Computed values

vdW-DF2 run on Mo3Se2S4, neutral sulfur on the selenium site in a sheet, 36-atom cell, from the pure elements (remark: doubtful: it includes the strain energy of another functional's geometry) finished: defect formation enthalpy ΔH_f = -0.84 eV
SevenNet-l3i5 (machine-learned potential) run on monoclinic Pt7PdGeSi7 (space group Pm, monoclinic), neutral germanium on the platinum site (site 3 of 5), 32-atom cell, from the pure elements finished: defect formation enthalpy ΔH_f = 2.20 eV